PBEsol predicts that lutetium and niobium co-doped o-HfO2 (Pbcn), dopant contents 12.5% Lu and 12.5% Nb of cation sites (zero stress, one Hf24Lu4Nb4O64 special quasirandom structure (SQS)) (remark: not checked against measurements) has an energy relative to the polar Pca21 phase of 48.1 meV per formula unit.
r2SCAN gives monoclinic (P21/c) Hf0.5Zr0.5O2 with Y on 3.12% of the cation sites, Ga on 3.12% of the cation sites and compensating vacancies on 1.56% of the O sites (stress-free, one quasi-random Hf15Zr15YGaO63 cell) (remark: not checked against measurements) an energy relative to the polar Pca21 phase of -48.5 meV per formula unit.
PBEsol gives tetragonal (P42/nmc) HfO2 with Ce on 9.38% of the cation sites (stress-free, one quasi-random Hf29Ce3O64 cell) (remark: the same calculation in r2SCAN+rVV10 missed its lab check) an energy relative to the polar Pca21 phase of 49.2 meV per formula unit.
r2SCAN+rVV10 predicts that tetragonal P42/nmc HfO2 with Ga and Nb substituting 12.5% and 12.5% of the cations, respectively (zero stress, one Hf24Ga4Nb4O64 special quasirandom structure (SQS)) (remark: this method missed its lab check; the tetragonal cell is distorted, and is tetragonal only on average) has an energy relative to the polar Pca21 phase of -1.5 meV per formula unit.
HSE06 on r2SCAN+rVV10 geometries gives monoclinic (P21/c) HfO2 with Al on 12.5% of the cation sites and Nb on 12.5% of the cation sites (stress-free, one quasi-random Hf24Al4Nb4O64 cell) (remark: not checked against measurements) an energy relative to the polar Pca21 phase of -67.5 meV per formula unit.
r2SCAN+rVV10 gives monoclinic (P21/c) Hf0.5Zr0.5O2 with Y on 6.25% of the cation sites, Ce on 3.12% of the cation sites and compensating vacancies on 1.56% of the O sites (stress-free, one quasi-random Zr15Hf14Y2CeO63 cell) (remark: not checked against measurements) an energy relative to the polar Pca21 phase of -19.5 meV per formula unit.
PBEsol gives monoclinic (P21/c) ZrO2 with Al on 6.25% of the cation sites, Y on 6.25% of the cation sites and compensating vacancies on 3.12% of the O sites (stress-free, one quasi-random Zr28Al2Y2O62 cell) (remark: not checked against measurements; a more distorted form of the stress-free polar phase is lower) an energy relative to the polar Pca21 phase of -53.4 meV per formula unit.
r2SCAN predicts that tetragonal (P42/nmc) Hf0.5Zr0.5O2 with Er on 18.8% of the cation sites and compensating vacancies on 4.69% of the O sites (stress-free, one quasi-random Hf13Zr13Er6O61 cell) (remark: the same calculation in r2SCAN+rVV10 missed its lab check; the polar phase is strongly distorted; a more distorted form of the stress-free polar phase is lower; the tetragonal cell is distorted, and is tetragonal only on average; nearer to cubic than to tetragonal) has an energy relative to the polar Pca21 phase of -63.8 meV per formula unit.
LDA predicts that antipolar orthorhombic ZrO2 (space group Pbca) in which yttrium and titanium substitute for 6.25% and 3.12% of the cations, respectively, and 1.56% of the oxygen sites are left empty to compensate (zero stress, one Zr29Y2TiO63 special quasirandom structure (SQS)) (remark: not checked against measurements) has an energy relative to the polar Pca21 phase of -8.3 meV per formula unit.
r2SCAN+rVV10 predicts that Lu-doped antipolar orthorhombic Pbca Hf0.5Zr0.5O2 with 18.8% Lu on the cation sites and 4.69% charge-compensating O vacancies on the O sites (zero stress, one Hf13Zr13Lu6O61 special quasirandom structure (SQS)) (remark: not checked against measurements; the polar phase is strongly distorted; a more distorted form of the stress-free antipolar phase is lower) has an energy relative to the polar Pca21 phase of -15.8 meV per formula unit.
HSE06 on r2SCAN+rVV10 geometries gives Y-doped tetragonal (P42/nmc) Hf0.5Zr0.5O2 with Y on 6.25% of cation sites and compensating vacancies on 1.56% of O sites (zero stress, one Hf15Zr15Y2O63 special quasirandom structure (SQS)) (remark: the same calculation in r2SCAN+rVV10 missed its lab check) an energy relative to the polar Pca21 phase of 22.7 meV per formula unit.
r2SCAN gives tetragonal P42/nmc ZrO2 with Ce substituting 9.38% of the cations (zero stress, one Zr29Ce3O64 special quasirandom structure (SQS)) (remark: the same calculation in r2SCAN+rVV10 missed its lab check) an energy relative to the polar Pca21 phase of 13.7 meV per formula unit.
PBEsol predicts that (Lu, Nb) co-doped monoclinic ZrO2 (P21/c) with 6.25% Lu and 6.25% Nb on the cation sites (zero stress, one Zr28Lu2Nb2O64 special quasirandom structure (SQS)) (remark: not checked against measurements) has an energy relative to the polar Pca21 phase of -48.9 meV per formula unit.
LDA predicts that Bi-doped antipolar orthorhombic Pbca ZrO2 with 6.25% Bi on the cation sites and 1.56% charge-compensating O vacancies on the O sites (zero stress, one Zr30Bi2O63 special quasirandom structure (SQS)) (remark: not checked against measurements) has an energy relative to the polar Pca21 phase of -8.0 meV per formula unit.
r2SCAN+rVV10 gives antipolar orthorhombic Hf0.5Zr0.5O2 (space group Pbca) in which yttrium and germanium substitute for 6.25% and 3.12% of the cations, respectively, and 1.56% of the oxygen sites are left empty to compensate (zero stress, one Zr15Hf14Y2GeO63 special quasirandom structure (SQS)) (remark: not checked against measurements) an energy relative to the polar Pca21 phase of -10.6 meV per formula unit.
PBEsol predicts that antipolar Pbca HfO2 co-doped with 6.25% V on the cation sublattice and 3.12% N on the anion sublattice (zero stress, one Hf30V2O62N2 special quasirandom structure (SQS)) (remark: not checked against measurements) has an energy relative to the polar Pca21 phase of -10.0 meV per formula unit.
r2SCAN+rVV10 gives monoclinic (P21/c) Hf0.5Zr0.5O2 with Gd on 6.25% of the cation sites, Ce on 3.12% of the cation sites and compensating vacancies on 1.56% of the O sites (stress-free, one quasi-random Zr15Hf14Gd2CeO63 cell) (remark: not checked against measurements) an energy relative to the polar Pca21 phase of -15.9 meV per formula unit.
r2SCAN+rVV10 gives monoclinic (P21/c) Hf0.5Zr0.5O2 with La on 6.25% of cation sites and F on 3.12% of anion sites (zero stress, one Hf15Zr15La2O62F2 special quasirandom structure (SQS)) (remark: not checked against measurements) an energy relative to the polar Pca21 phase of -20.5 meV per formula unit.
PBEsol predicts that vacancy-containing Hf0.75Zr0.25O2, antipolar o-phase (Pbca), 4.69% of O lattice sites unoccupied without compensation (zero stress, one Hf24Zr8O61 special quasirandom structure (SQS)) (remark: not checked against measurements) has an energy relative to the polar Pca21 phase of -15.8 meV per formula unit.
LDA predicts that P42/nmc-phase ZrO2 with 6.25% Ge on the cation sublattice, dopants filling neighbouring cation planes one by one, the planes normal to the b axis of the polar phase (Zr30Ge2O64 supercell, zero stress) (remark: the same calculation in r2SCAN+rVV10 missed its lab check) has an energy relative to the polar Pca21 phase of -62.0 meV per formula unit.
r2SCAN gives Fe-doped tetragonal (P42/nmc) ZrO2 with Fe on 12.5% of cation sites and compensating vacancies on 3.12% of O sites (zero stress, one Zr28Fe4O62 special quasirandom structure (SQS)) (remark: the same calculation in r2SCAN+rVV10 missed its lab check; the tetragonal cell is distorted, and is tetragonal only on average) an energy relative to the polar Pca21 phase of -22.3 meV per formula unit.
LDA gives ZrO2 in the tetragonal P42/nmc phase (cell relaxed to zero stress) (remark: the same calculation in r2SCAN+rVV10 missed its lab check) an energy relative to the polar Pca21 phase of 10.1 meV per formula unit.
LDA gives tetragonal P42/nmc ZrO2 with La and Ta substituting 3.12% and 3.12% of the cations, respectively (zero stress, one Zr30LaTaO64 special quasirandom structure (SQS)) (remark: the same calculation in r2SCAN+rVV10 missed its lab check) an energy relative to the polar Pca21 phase of 7.8 meV per formula unit.
r2SCAN+rVV10 predicts that Cd-doped antipolar orthorhombic Pbca ZrO2 with 3.12% Cd on the cation sites and 1.56% charge-compensating O vacancies on the O sites (zero stress, one Zr31CdO63 special quasirandom structure (SQS)) (remark: not checked against measurements) has an energy relative to the polar Pca21 phase of -12.2 meV per formula unit.
r2SCAN gives (Gd, Ta) co-doped monoclinic Hf0.5Zr0.5O2 (P21/c) with 3.12% Gd and 3.12% Ta on the cation sites (zero stress, one Hf15Zr15GdTaO64 special quasirandom structure (SQS)) (remark: not checked against measurements) an energy relative to the polar Pca21 phase of -50.7 meV per formula unit.
PBEsol predicts that antipolar orthorhombic Hf0.5Zr0.5O2 (space group Pbca) in which aluminum and gallium substitute for 6.25% and 6.25% of the cations, respectively, and 3.12% of the oxygen sites are left empty to compensate (zero stress, one Hf14Zr14Al2Ga2O62 special quasirandom structure (SQS)) (remark: not checked against measurements; the polar phase is strongly distorted) has an energy relative to the polar Pca21 phase of 14.4 meV per formula unit.
r2SCAN+rVV10 predicts that tetragonal (P42/nmc) Hf0.5Zr0.5O2 with La on 6.25% of the cation sites, Ti on 3.12% of the cation sites and compensating vacancies on 1.56% of the O sites (stress-free, one quasi-random Zr15Hf14La2TiO63 cell) (remark: this method missed its lab check) has an energy relative to the polar Pca21 phase of 6.7 meV per formula unit.
LDA gives P21/c-phase ZrO2 doped with germanium (3.12% of cations) and containing uncompensated oxygen vacancies (1.56% of oxygen sites) (zero stress, one Zr31GeO63 special quasirandom structure (SQS)) (remark: not checked against measurements) an energy relative to the polar Pca21 phase of -28.6 meV per formula unit.
LDA predicts that the tetragonal P42/nmc phase of HfO2 with Gd (12.5% of cation sites) and Ge (6.25% of cation sites), charge-balanced by vacancies on 3.12% of the O sublattice (zero stress, one Hf26Gd4Ge2O62 special quasirandom structure (SQS)) (remark: the same calculation in r2SCAN+rVV10 missed its lab check; the tetragonal cell is distorted, and is tetragonal only on average) has an energy relative to the polar Pca21 phase of -51.9 meV per formula unit.
LDA predicts that Mg-doped tetragonal (P42/nmc) Hf0.5Zr0.5O2 with Mg on 9.38% of cation sites and compensating vacancies on 4.69% of O sites (zero stress, one Zr15Hf14Mg3O61 special quasirandom structure (SQS)) (remark: the same calculation in r2SCAN+rVV10 missed its lab check) has an energy relative to the polar Pca21 phase of -32.5 meV per formula unit.
PBEsol gives monoclinic P21/c HfO2 with 9.38% cation-site Cd doping and 4.69% of O sites vacant for charge compensation (zero stress, one Hf29Cd3O61 special quasirandom structure (SQS)) (remark: not checked against measurements) an energy relative to the polar Pca21 phase of -32.8 meV per formula unit.
r2SCAN+rVV10 predicts that (Lu, Ta) co-doped monoclinic ZrO2 (P21/c) with 3.12% Lu and 3.12% Ta on the cation sites (zero stress, one Zr30LuTaO64 special quasirandom structure (SQS)) (remark: not checked against measurements) has an energy relative to the polar Pca21 phase of -33.0 meV per formula unit.